Simulation summary

HfZrO4 [Pc], Al on Zr's site next to W on Hf's site, polar orthorhombic phase, Hf and Zr in alternate (001) planes, charge -2, spin 3/2, about C1 symmetry, nucleus: Zr with 7 O at 2.02 to 2.41 Å, 3.06 Å from the atom with the most spin / PBEsol on HSE06 geometries (remark: hardly checked against measurements for such a metal; the isotropic part lacks core polarization) / anisotropic component (A∥ − A_iso)/2 of the ⁹¹Zr hyperfine tensor -1.32 MHz